DFT results

r2SCAN+rVV10//rev-vdW-DF2 gives *CH<sub>3</sub>C(CH<sub>3</sub>)N → *CH<sub>3</sub>C(CH<sub>2</sub>)N + *H over Mo(110) (remark: the same calculation in rev-vdW-DF2 missed its lab check) a forward activation barrier from the adsorbed reactant of 0.51 eV.